First-principles data

Formula & Symmetry & System & Method & Remark & Result \\
\hline
a parallel bilayer of WS2 in AbA BcB stacking & - & at +2% biaxial strain, sites lettered from the bottom, anions in capitals & rev-vdW-DF2 & not checked against measurements & electrostatic potential step (vacuum above minus below) -67.7 mV; interlayer shear mode of rigid layers 17.9 cm-1; interlayer breathing mode of rigid layers 30.0 cm-1; splitting of the top two valence bands at K 76 meV; mean electrostatic potential at the upper layer's atoms minus the lower's -67.2 mV \\
an isolated pair of neutral V and Os atoms & - & lowest electronic state found, head-on collision, by centre-of-mass energy & scalar-relativistic ωB97M-V & not checked against measurements & distance of closest approach (at 300 eV) 0.842 Å; distance of closest approach (at 1000 eV) 0.633 Å; distance of closest approach (at 3000 eV) 0.4543 Å \\
RuSi & Pm$\bar{3}$m & missing silicon atom (V$_{Si}$) & RPBE + dilute-defect thermodynamics & the same calculation in r2SCAN missed its lab check on diffusion in compounds & effective (Arrhenius) formation energy at 300 °C (stoichiometric crystal) 0.66 eV; effective (Arrhenius) formation energy at 300 °C (0.2 at.% excess Ru) 0.00 eV; effective (Arrhenius) formation energy at 300 °C (0.2 at.% excess Si) 1.32 eV \\
gas-phase adduct of InF3 with HCl preceding protonolysis to InClF2 and HF & - & singlet & r²SCAN-D4//ωB97X-D3(BJ) & not checked against measurements & enthalpy at 298 K relative to the separated reactants -53.5 kJ/mol \\